r2SCAN run on barium iridium oxide (BaIrO4) in P1 finished: formation energy = -1.58 eV per atom
r2SCAN run on Y4CoSi2 in Pnma finished: formation energy = -0.59 eV per atom